{"formula": "(110)-oriented L10 NiCu surface", "sg": "P4/mmm", "case": "7.0 Å thick", "xc": "EAM (force field)", "specific surface energy [J/m2]": 2.67}
{"formula": "(100)-oriented PbCaO2 surface", "sg": "Pmma", "case": "4.9 Å thick", "xc": "RPBE+D3", "VBM depth below vacuum [eV]": 3.52}